First-principles data

[r2SCAN on r2SCAN+rVV10 geometries] pristine GaN(10-10), surface N atom (bonded to 3 Ga, and to C of the adsorbate; 0.3 Å below the adsorbate-free surface's top heavy atom) beside intact adsorbed CO2, adsorbed at an areal density of 1.01/nm²: ground-state partial charge on N from Bader analysis = -1.51 e, Q_Bader of N (final state, incl. core-hole charge) = -1.30 e
[r2SCAN on r2SCAN+rVV10 geometries] pristine TiN(100), surface N atom (bonded to 5 Ti, and to Al of the adsorbate; 0.1 Å below the adsorbate-free surface's top heavy atom) beside the adsorbed product of the step AlMe2* → AlMe* + Me* (earlier: AlMe3 monomer dissociates at its bond to Me), adsorbed at an areal density of 0.86/nm² (remark: the program warned about the relaxation's electronic state; the product may have lower forms): ground-state partial charge on N from Bader analysis = -2.09 e, Q_Bader of N (final state, incl. core-hole charge) = -1.68 e